compound, space group, system, method, remark, result
α-quartz SiO2, P3_221, "Ag interstitial (Ag_{i}), charge 0, spin 1/2, about C2 symmetry, nucleus: O with 2 Si at 1.63 to 1.64 Å and 1 Ag at 2.36 Å, 2.36 Å from the atom with the most spin, mean of 2 alike", r²SCAN on HSE06 geometries, this charge is never the stable one; in a test radical the isotropic part was over 25% off the all-electron value, isotropic ¹⁷O hyperfine coupling a -22.8 MHz; axial ¹⁷O hyperfine coupling b (A∥ = a + 2b) -1.87 MHz
HfO2 on InGaZn4O7 (both amorphous), -, added F atom (bonded to 1 Ga at 1.91 Å and 1 Hf at 2.12 Å with an angle of 145°; 0.3 Å into the amorphous InGaZn4O7 from the interface) at an O vacancy with added F (charge +1; 0.3 Å into the amorphous InGaZn4O7 from the interface) in a stack, r²SCAN ΔSCF on HSE06 geometries, atoms' shifts narrowly missed their lab check; one small model of the interface, "core-level F 1s binding energy (from the valence band maximum of amorphous InGaZn4O7, calibrated to one measured line) 684.31 eV"
β-Si3N4, P6_3/m, "N-on-Si antisite (N_{Si}), net spin 0 μB at charge -3 and 1 μB at charge -4, in a metastable form at charge -3", DD-r²SCAN, one charge is never the lowest (negative U); the same atoms are lower as another defect; an unsure charge correction, mass-weighted displacement ΔQ between the charge states (-3/-4) 3.97 amu^½ Å; largest displacement of an atom between the charge states (-3/-4) 0.69 Å
tetragonal SnO, -, K interstitial (K_{i}), r²SCAN+rVV10, -, Bader charge of the K atom (defect charge +1) 0.67 e
amorphous InGaZnO4, -, "In atom (bonded to 5 O; 3.99 Å from the defect) at interstitial H (charge +1; as a hydroxyl; nearest metals Ga at 2.4 Å, Zn at 2.4 Å, Zn at 2.5 Å, Zn at 2.8 Å and Ga at 2.9 Å)", r2SCAN, "not checked against measurements; a learned potential made the glass; without the cell's charged background, about 0.2 eV higher per unit of positive charge; with the core hole its sign may differ", initial-state In 1s binding-energy shift (relative to its element's mean in the defect-free film) -0.17 eV; initial-state In 1s binding-energy shift (relative to the same atom without the defect) -0.02 eV
zinc-blende InP, -, Na interstitial (Na_{i}), r²SCAN+rVV10 with HSE06 band edges, a lower state may be missing, highest stable charge 1 e; lowest stable charge 0.00 e
Al3Sc, Pm-3m, "unsupported 1.88-nm-thick nanosheet with (110) faces, made, 13 atomic layers, both faces Al-terminated, 300 K, current along [001], by projection on atomic spheres", r2SCAN, -, "share of the ballistic conductance (layer 7 from the top, Al) 2.8 %"
Cs dissolved interstitially in a-SiCN:H with 39% H, -, "charge +1, mean over cells' lowest sites", r2SCAN, this method missed its lab check; the glass is a bond-switching model, distance from Cs to its nearest atom 2.78 Å
bare TiN(100), -, "Cl atom (bonded to B, and to Ti of the surface; one of 3 alike) of intact adsorbed BCl3, coverage 0.86 per nm²", PBEsol ΔSCF on r²SCAN+rVV10 geometries, "its lab check passed, but had no case like this", "core-level Cl 2p3/2 binding energy (from the Fermi level, calibrated to one measured line) 200.04 eV"
β-Ga2O3, C2/m, "Mg on Ga's site, charge +1, spin 1, on the Ga site with 6 O at a mean 2.00 Å, about C1 symmetry, nucleus: Ga with 4 O at 1.81 to 1.92 Å, 1.92 Å from the atom with the most spin", DD-PBE0 on HSE06 geometries, -, quadrupole coupling eQVzz/h of ⁶⁹Ga 37.7 MHz; net spin on the atom (in its Voronoi cell) -0.006 electrons
the reaction Al(C2H5)Cl2* → Al(C2H5)Cl* + Cl* on Al/Ir-terminated IrAl(110), -, -, rev-vdW-DF2, this method puts whole depositions too far uphill, reaction energy (each species adsorbed separately) 0.06 eV
monoclinic ZrO2, P21/c, "F on O's site next to a vacancy of O, in the lowest form on its migration path", PBEsol, the pair may not be bound; a rival form or path lies close; not checked against measurements, "lowest principal value of the elastic dipole (positive if it expands the crystal) (charge +3, Fermi level at the valence band top) -8.9 eV; middle principal value of the elastic dipole (positive if it expands the crystal) (charge +3, Fermi level at the valence band top) 1.8 eV; highest principal value of the elastic dipole (positive if it expands the crystal) (charge +3, Fermi level at the valence band top) 7.8 eV"
monoclinic HfO2, P21/c, "interstitial Cu, charge +2, spin 1/2, about Ci symmetry, nucleus: Hf with 7 O at 2.03 to 2.25 Å, 3.78 Å from the atom with the most spin, mean of 2 alike", HSE06, hardly checked against measurements for such a metal; the isotropic part lacks core polarization, principal ¹⁷⁷Hf hyperfine value (smallest in size) 1.02 MHz; principal ¹⁷⁷Hf hyperfine value (middle in size) 1.05 MHz; principal ¹⁷⁷Hf hyperfine value (largest in size) 2.84 MHz
amorphous In-Ga-Zn oxide (In:Ga:Zn = 1:2:1), -, "O atom (neighbours Ga at 1.85 Å (which has 4 O), Ga at 1.97 Å (5 O), In at 2.10 Å (5 O)), defect-free, quenched sample 2, 1 eV broadening, energy scale calibrated to ZnO's measured peak", r²SCAN with half a core hole, not checked against measurements; a learned potential made the glass, peak cross-section of the O K-edge absorption (the only peak) 1.26 Mb
"In-Ga-Zn oxide (amorphous, 2:3:1 metal atomic ratio)", -, "Ga atom (bonded to 5 O at 1.84 to 2.18 Å), defect-free, quenched sample 1", r²SCAN with semicore states, such values missed their lab check; a learned potential made the glass, quadrupole coupling C_Q of ⁷¹Ga -18.4 MHz
a-BN (sp²), -, "one H2 molecule, at one cell's lowest site, centred 2.99 Å from the nearest atom of the undisturbed glass, closest contact H to B 2.95 Å, at rest", r²SCAN+rVV10, "the glass is a bond-switching model; for the intact gas, which may also react with the glass", harmonic wavenumber of the guest with the glass held still (highest mode) 4310 cm-1; harmonic wavenumber of the guest with the glass held still (2nd highest mode) 290 cm-1; harmonic wavenumber of the guest with the glass held still (3rd highest mode) 230 cm-1; harmonic wavenumber of the guest with the glass held still (4th highest mode) 170 cm-1